First-principles data

* SrCa₂As₂ (P-3m1, trigonal): r2SCAN meta-GGA energy of formation -1.40 eV per atom
* Ba₇ZnGa₃₂O₅₆ (C2, monoclinic), no spin: r2SCAN meta-GGA energy of formation -2.23 eV per atom
* ScHf6N (C2/c): r2SCAN meta-GGA energy of formation -0.52 eV per atom
* CaLaN4 (P4/mmm): r2SCAN+rVV10 energy of formation -0.86 eV per atom